{"formula": "Mg2ZnCdS4", "sg": "I-4", "xc": "MACE-MPA-0 (machine-learned potential)", "single-crystal elastic constant C44 [GPa]": 30.71, "polycrystalline Poisson's ratio ν (Hill average)": 0.337, "v_L (polycrystal) [km s⁻¹]": 5.218, "transverse wave speed c_T in a polycrystalline solid [km s⁻¹]": 2.585, "Θ_D (elastic) [K]": 303.4}
{"formula": "PtCuAl2", "sg": "#225", "xc": "DFT (PBEsol)", "single-crystal elastic constant C44 [GPa]": 97.73, "polycrystalline Poisson's ratio ν (Hill average)": 0.395}
{"formula": "HfPd2Ni", "sg": "I4/mmm", "xc": "DFT (PBEsol)", "remark": "doubtful: differences from other cells or methods may come from unequal k-meshes, smearings or other settings", "single-crystal elastic constant C44 [GPa]": 97.63}
{"formula": "Zr3Pt2NiGa3", "sg": "#189", "xc": "PET-OMat-S (machine-learned potential)", "single-crystal elastic constant C44 [GPa]": 89.77, "polycrystalline Poisson's ratio ν (Hill average)": 0.300, "v_L (polycrystal) [km s⁻¹]": 4.850, "transverse wave speed c_T in a polycrystalline solid [km s⁻¹]": 2.592, "Θ_D (elastic) [K]": 333.8}
{"formula": "LuC8", "sg": "#191", "xc": "MACE-MPA-0 (machine-learned potential)", "single-crystal elastic constant C44 [GPa]": 15.25, "polycrystalline Poisson's ratio ν (Hill average)": 0.315}
{"formula": "Cd2Ge", "sg": "Fm-3m", "xc": "DFT-LDA", "single-crystal elastic constant C44 [GPa]": 12.30, "polycrystalline Poisson's ratio ν (Hill average)": 0.421, "v_L (polycrystal) [km s⁻¹]": 3.217, "transverse wave speed c_T in a polycrystalline solid [km s⁻¹]": 1.188, "Θ_D (elastic) [K]": 143.3}
{"formula": "Zr2MoPt", "sg": "#225", "xc": "HSE06 hybrid DFT", "single-crystal elastic constant C44 [GPa]": 72.23, "polycrystalline Poisson's ratio ν (Hill average)": 0.297, "v_L (polycrystal) [km s⁻¹]": 5.204, "transverse wave speed c_T in a polycrystalline solid [km s⁻¹]": 2.797, "Θ_D (elastic) [K]": 353.9}
{"formula": "LaAg5F8", "sg": "#119", "xc": "PET-MAD-S 1.6 (machine-learned potential)", "single-crystal elastic constant C44 [GPa]": 3.42, "polycrystalline Poisson's ratio ν (Hill average)": 0.447, "v_L (polycrystal) [km s⁻¹]": 3.512, "transverse wave speed c_T in a polycrystalline solid [km s⁻¹]": 1.091, "Θ_D (elastic) [K]": 149.1}
{"formula": "Be3Mg5S6Se2", "sg": "#156", "xc": "MACE-MPA-0 (machine-learned potential)", "single-crystal elastic constant C44 [GPa]": 12.52, "polycrystalline Poisson's ratio ν (Hill average)": 0.351, "v_L (polycrystal) [km s⁻¹]": 5.928, "transverse wave speed c_T in a polycrystalline solid [km s⁻¹]": 2.842, "Θ_D (elastic) [K]": 346.4}
{"formula": "HgZnSSe", "sg": "#186", "xc": "Stillinger-Weber (force field)", "single-crystal elastic constant C44 [GPa]": 25.63, "polycrystalline Poisson's ratio ν (Hill average)": 0.323, "v_L (polycrystal) [km s⁻¹]": 4.077, "transverse wave speed c_T in a polycrystalline solid [km s⁻¹]": 2.083, "Θ_D (elastic) [K]": 240.9}
{"formula": "MoPt2Co", "sg": "P4/mmm", "xc": "DFT (PBEsol)", "remark": "doubtful: differences from other cells or methods may come from unequal k-meshes, smearings or other settings", "single-crystal elastic constant C44 [GPa]": 174.2}
{"formula": "Au2AgZn", "sg": "#166", "xc": "MACE-MPA-0 (machine-learned potential)", "single-crystal elastic constant C44 [GPa]": 25.45, "polycrystalline Poisson's ratio ν (Hill average)": 0.411, "v_L (polycrystal) [km s⁻¹]": 3.033, "transverse wave speed c_T in a polycrystalline solid [km s⁻¹]": 1.180, "Θ_D (elastic) [K]": 153.8}